Calculated properties

* bare Ru(0001) surface, surface Ru atom (bonded to 9 Ru, and to P of the adsorbate; 0.1 Å above the adsorbate-free surface's top heavy atom; one of 3 alike) beside reacted PCl3 (split into P (on Ru) and 3 × Cl (on Ru)), coverage 0.99 × 10¹⁴ cm⁻²: r2SCAN ΔSCF on r2SCAN+rVV10 geometries (remark: its lab check passed, but had no case like this; other products may be lower) Ru 3d5/2 BE (vs. E_F, one-point calibration to experiment) 279.72 eV, Ru 3d5/2 binding energy shift relative to the substrate peak -0.28 eV, Ru 3d5/2 core-level shift excluding final-state screening, relative to the same line of the substrate -0.25 eV, final-state contribution to the Ru 3d5/2 core-level shift relative to the substrate peak -0.03 eV
* clean (110) surface of RuAl, surface Ru atom (bonded to 6 Al and 4 Ru, and to N of the adsorbate; 0.3 Å above the adsorbate-free surface's top heavy atom; one of 2 alike) beside intact adsorbed Ti(NMe2)4, coverage 1.00 × 10¹⁴ cm⁻²: RPBE ΔSCF on r2SCAN+rVV10 geometries (remark: its lab check passed, but had no case like this; its calibration, in a metal, may not carry over) Ru 3d5/2 BE (vs. E_F, one-point calibration to experiment) 279.01 eV